1. calcium magnesium copper antimonide Ca3Mg2Cu2Sb4 (P-3m1), gap: own, wavelength: 589, thickness: 500: r2SCAN, changed by as much as spin-orbit coupling changes the semilocal one calculated band gap with spin-orbit coupling 0.21 eV
2. zinc selenide ZnSe: HSE06 complexity factor of the electrons in HSE06 0.9, electron mass in HSE06, in the lightest direction 0.14 mₑ, electron mass in HSE06, in the heaviest direction 0.14 mₑ, assured complexity factor of the electrons in HSE06 0.9, assured density-of-states mass of the electrons in HSE06 0.14 mₑ, least vertical distance from the electrons' band to the next, near its edge, in HSE06, up to 5 eV 4.36 eV
3. LuSbTe3 (R-3m): HSE06 calculated least direct gap 1.07 eV
4. sodium palladium scandium oxide Na6PdSc2O7 (P-1): the Bethe-Salpeter equation (on r2SCAN's bands) binding energy of the lowest singlet exciton by the Bethe-Salpeter equation 2.218 eV, height of the lowest singlet exciton above the lowest triplet 438.6 meV, separation of the lowest singlet from the first that isn't dark 1522 meV, height of the first bright exciton above the lowest singlet 1699 meV
5. wurtzite MgO: r²SCAN largest coupling of a longitudinal thickness vibration 34.4 %, largest longitudinal piezoelectric strain coefficient 42.1 pC/N, largest longitudinal piezoelectric stress coefficient 1.95 C/m², largest transverse coefficient e31,f of a clamped film 2.31 C/m², largest longitudinal piezoelectric voltage coefficient 255.7 mV m/N, largest harvesting figure e31,f²/ε 58.6 GPa
6. Tl3AsSe3 (P213), (211) surface: r2SCAN+rVV10 surface energy 0.37 J/m2
7. calcium zinc vanadium oxide Ca5Zn4V6O24 (I4122): r2SCAN+U net moment 0.00 μB/atom
8. calcium cobalt boride CaCoB4 (Cmmm): LDA density 4.43 g/cm³, energy above competing phases 28 meV/atom, states at Fermi level 0.20 per eV per atom
9. bismuth thorium telluride BiTh3Te2 (P4/mmm): r2SCAN+rVV10 energy of formation -1.08 eV/atom
10. chromium tantalum oxide CrTaO4 (P2/c): r2SCAN+U largest atomic moment 2.44 μB, magnetisation 0.00 T, lead of parallel spins over the best other order -2 meV per magnetic atom
11. rubidium gold aluminum telluride RbAuAl2Te4 (P1): HSE06 calculated band gap 2.64 eV
12. ordered Hf0.75Zr0.25O2 (I-42m): HSE06 calculated band gap 6.15 eV
13. YNiZnSi2 (P4/nmm): r²SCAN density 5.68 g/cm³, cohesive energy 4.63 eV/atom, states at Fermi level 0.262 per eV per atom
14. Sc8Hf3TaN12 (C2): r²SCAN bulk modulus 240 GPa
15. zinc hafnium nitride ZnHfN2 (P3m1), temperature: 300, mass of: Hf, mass: 72.6: Boltzmann equation in r2SCAN, with Hf's mass set to 72.6 share of the lattice thermal conductivity that is tunnelling between modes at 300 K by the Boltzmann equation in r2SCAN, with one element's mass changed 2.66 %, share of the heat-carrying phonons' scattering that is by four-phonon collisions at 300 K by the Boltzmann equation in r2SCAN, with one element's mass changed 9.4 %, free path beyond which half of the heat is carried at 300 K by the Boltzmann equation in r2SCAN, with one element's mass changed 18.6 nm, lattice thermal conductivity along a at 300 K by the Boltzmann equation in r2SCAN, with one element's mass changed 9.40 W/(m K), lattice thermal conductivity along b at 300 K by the Boltzmann equation in r2SCAN, with one element's mass changed 9.40 W/(m K), lattice thermal conductivity along c at 300 K by the Boltzmann equation in r2SCAN, with one element's mass changed 7.67 W/(m K)
16. Ba2BiSb2 (Immm): r2SCAN+rVV10 shear modulus 19 GPa, Young's modulus 50 GPa
17. CuLiK3SiAs3 (P-6): r2SCAN+rVV10 net moment 0.00 μB/atom
18. calcium magnesium tin sulfide CaMgSn2S4 (R-3m): r2SCAN+rVV10 bulk modulus 66 GPa
19. rubidium tin chloride RbSnCl3 (Pnma), gap: G0W0: the Bethe-Salpeter equation (on r2SCAN's bands, from G0W0's gap) calculated photon energy of the first bright exciton (counted from G0W0's gap) 4.55 eV
20. ScNb4MoB12 (P6/mmm): r²SCAN volume 9.2 Å³/atom
21. niobium molybdenum oxide Nb2MoO8 (Cmm2): HSE06, on the structure from r2SCAN+rVV10 electronic permittivity in HSE06 5.73
22. MgPo (F-43m): HSE06 calculated least direct gap 1.88 eV
23. InNbO3 (R-3): r2SCANh volume 17.8 Å³/atom
24. Hf2ZrO (Cc): r²SCAN shear modulus 78 GPa, Young's modulus 200 GPa